Calculated properties

## Cs2SnBr4I2 (I4/mmm, #139), (101)-oriented surface, 12.8 Å film
r2SCAN results
electron affinity: 4.76 eV

## Sr2In2O5 (C2/m, #12), (100)-oriented surface, 4.8 Å film
r2SCAN results
electron affinity: 2.43 eV

## hafnium dioxide (C2/m, #12), (110)-oriented surface, 8.9 Å film
TM results
electron affinity: 2.67 eV
experiment: HfO2 (phase not stated): electron affinity 2.5 eV

## Zn2VO4 (C2/m, #12), (100)-oriented surface, 10.2 Å film
r2SCAN results
electron affinity: 4.26 eV

## SrTiN2 (P4/nmm, #129), (100)-oriented surface, 9.6 Å film
vdW-DF3-opt2 results
electron affinity: 2.34 eV

## Cs3IrH6 (Fm-3m, #225), (110)-oriented surface, 12.7 Å film
PBEsol results
electron affinity: 1.37 eV

## TeSe2 (C2), sheet, 1 layer
SCAN+rVV10 results
remark: doubtful: it relaxed to a cell whose proportions differ from the given one's by over 8%
electron affinity: 3.83 eV

## Pb4SnSe5 (C2/m, #12), (110)-oriented surface, 8.1 Å film
HSE06 results
electron affinity: 3.45 eV

## In2Ga2AlAs5 (I-4m2), (100) surface, 8.2 Å film
LDA results
electron affinity: 4.09 eV

## MgYCuP2 (P3m1), (11-20) surface, 16.0 Å film
r2SCAN+D3(BJ) results
electron affinity: 3.16 eV

## MgSnCoF6 (P312), (11-20) surface, 5.3 Å film
HISS results
electron affinity: 2.08 eV

## Ba2NH (P-3m1), (11-20) surface, 9.6 Å film
HSE06 results
electron affinity: 1.01 eV

## Na4GaI5 (C2/m, #12), (110)-oriented surface, 8.6 Å film
HSE06 results
electron affinity: 2.06 eV

## ScIn3GaN5 (Imm2), (100) surface, 5.2 Å film
r2SCAN results
remark: doubtful: the cells may differ in a second way, such as a distortion that only some of them made, so their differences needn't come from the stated change
electron affinity: 4.38 eV

## KGeF3, (100)-oriented film, about 14 Å thick (on the ordered crystal's own axes), with Na for the outermost K
PBEsol results
electron affinity: 2.62 eV

## Cd2ZnSSe2 (P3m1), (11-20) surface, 4.1 Å film
HSE06 results
electron affinity: 3.41 eV

## CdInPSe (R3m), (11-20) surface, 10.5 Å film
vdW-DF results
electron affinity: 4.23 eV

## FrNa2P (Pmmn, #59), (100)-oriented surface, 5.0 Å film
PBEsol results
electron affinity: 2.13 eV

## Ca2AsI (R-3m, #166), (11-20)-oriented surface, 10.8 Å film
HISS+SOC results
electron affinity: 2.33 eV

## MgCdO2 (Pmmn, #59), (001)-oriented surface, 12.8 Å film
HSE06 results
electron affinity: 3.82 eV

## Cs3Bi2Cl9 (P321), (10-11) surface, 10.8 Å film
HSE06 results
electron affinity: 2.90 eV

## RbAuS2 (Cmcm), (100) surface, 5.7 Å film
PBEsol results
electron affinity: 3.02 eV

## NaBi3O4Br2 (Amm2, #38), (110)-oriented surface, 3.9 Å film
HISS results
electron affinity: 2.67 eV

## AcZnAsO (P4/nmm, #129), (100)-oriented surface, 4.1 Å film
mTASK results
electron affinity: 1.81 eV

## osmium ditelluride, (010)-oriented film, about 13 Å thick
MVS results
electron affinity: 4.84 eV

## AsP5 (Cm, #8), nanosheet, 3 layers
LDA results
remark: doubtful
electron affinity: 4.70 eV

## HfS2, Se substituting for S in a sheet, 1 in 24
LDA results
electron affinity: 5.38 eV

## Cd5S2Se3 (R3m, #160), (11-20)-oriented surface, 8.5 Å film
r2SCAN results
electron affinity: 4.19 eV

## MgPbSe2 (C2/m), (100) surface, 4.0 Å film
WC results
electron affinity: 2.67 eV

## Cs2SnCl2I2 (I4/mmm), (100) surface, 5.5 Å film
PBEsol+D3 results
electron affinity: 2.48 eV

## PbSnSSe (R3m, #160), (11-20)-oriented surface, 4.2 Å film
r2SCAN+rVV10 results
remark: doubtful: the cells may differ in a second way, such as a distortion that only some of them made, so their differences needn't come from the stated change
electron affinity: 3.28 eV

## Pb2CdSeTe2 (P3m1, #156), (11-20)-oriented surface, 4.4 Å film
BLYP results
electron affinity: 3.56 eV